r²SCAN gives the PdAuSn₆Bi₂(001) surface (space group P2) (5.9 Å thin film) (remark: doubtful) a work function of 3.9 eV. WC predicts that the LiCuClBr(112̄0) surface (space group P3m1) (5.8 Å thin film) has an electron affinity (EA) of 2.3 eV. PBEsol gives MgCdCaO3 (space group C2/m) a static dielectric constant of 11. PBE gives the VNbS₄(010) surface (space group Cmmm) (4.1 Å thin film) a work function of 5.4 eV. PBE gives PdPtTe₄ (space group C2/m) an electronic density of states near the Fermi level (within about 0.4 eV) of 0.445 states/eV per atom, a Drude plasma energy ħω_p averaged over directions of 4.513 eV, a ρ_0λ averaged over transport directions of 17.22 10⁻¹⁶ Ω m² and a mixing enthalpy with respect to P3̄m1 PdTe₂ and P3̄m1 PtTe₂ of 1.206 meV/atom. PBEsol predicts that the Pb₅S₃Se₂(010) surface (space group Immm) (12.2 Å thin film) has a VBM depth below vacuum of 4.5 eV. LDA predicts that a two-dimensional (2D) nanosheet of SnCuS₂ (space group P4mm) (1-layer) (remark: doubtful: it includes the strain energy of another functional's geometry) has a formation enthalpy of -0.1 eV per atom. PBEsol predicts that the (11-20) surface of wurtzite InN (space group P63mc) (3.5 Å film) has a mean nearest-neighbour distance of 2.054 Å, an extent of the slab's atomic coordinates along the surface normal of 1.842 Å and a closest atom–atom distance of 2.054 Å. GFN1-xTB (tight binding) predicts that Al₂InGa₂P₅ (space group Imm2) has a shear modulus (VRH average) of 35.32 GPa, a Hill Young's modulus E_H of 90.97 GPa, a highest zone-center phonon frequency of the computed cell of 402.7 cm⁻¹ and a mixing enthalpy with respect to I4̄m2 In₃Ga₂P₅ and I4̄m2 Al₃Ga₂P₅ of -66.59 meV/atom. PBE+D3(BJ) gives Br incorporated on the Se sublattice (Br_{Se}) (site 1 of 2) in Bi₃Te₂Se (space group P3m1) (on 1 of 6 sublattice sites) (remark: doubtful) a total spin moment m_s of the cell of 0.317 Bohr magnetons and a largest local spin magnetic moment μ_spin of 0.038 Bohr magnetons. HSE06@PBE predicts that the SnGeSeTe(112̄0) surface (space group R3m) (8.4 Å thin film) has an electron affinity (EA) of 3.8 eV. PET-MAD-S 1.6 (machine-learned potential) gives the wurtzite InAs(101̄0) surface (space group P6₃mc) (18.7 Å thin film) a surface formation energy of 0.5 J/m^2. In the lab, InAs (F-43m) shows a surface energy of 0.43 J/m² (single crystal, (110) face, indentation). PET-OMat-S (machine-learned potential) predicts that a neutral Ge-on-Si antisite (site 1 of 2) in GeSiO4 (space group Pmmm) (36-atom cell, from the pure elements) has a defect formation energy of 2.8 eV. PBE+D3(BJ) predicts that Se incorporated on the As sublattice (Se_{As}) in Al₂PAs (space group P4̄m2) (on 1 of 8 sublattice sites) (remark: doubtful: it includes the strain energy of another functional's geometry) has a substitution energy of 0.2 eV. PBEsol gives a neutral missing S atom (v_{S}) in Na₃AgS₂ (space group Ibam) (24-atom cell, μ_i = μ_i(pure element)) a defect formation energy of 3.3 eV. HSE06@PBE gives the phenacite-type Ge₃N₄(0001) surface (4.6 Å thin film) an electron affinity (EA) of 5.4 eV.